According to LAK on r²SCAN geometries, an O atom (bonded to 3 Ga; to 4 Ga without the defect; 2.73 Å from the defect) at an O vacancy holding two H (charge +2; as one H on metal and a hydroxyl; the missing O was bonded to 2 In and 1 Ga; nearest metals Ga at 1.9 Å, In at 2.3 Å, In at 2.4 Å, In at 3.4 Å and Ga at 3.5 Å) in amorphous indium-gallium oxide (1:2 In:Ga) (remark: such values missed their lab check; a learned potential made the glass; includes a lasting rearrangement of the glass) has an oxygen-17 quadrupolar coupling C_Q of 2.96 MHz.